First-principles data

Crystal & Space group & System & Theory & Result \\
\hline
galenobismutite (PbBi$_2$S$_4$) & - & wavelength: 193 & HSE06 with independent particles, at long wavelengths & long-wave refractive index by independent particles on HSE06's bands 3.28; long-wave birefringence by independent particles on HSE06's bands 0.268 \\
GdFeNi$_2$ & R$\bar{3}$m & - & r2SCAN meta-GGA & net moment 0.99 μB per atom \\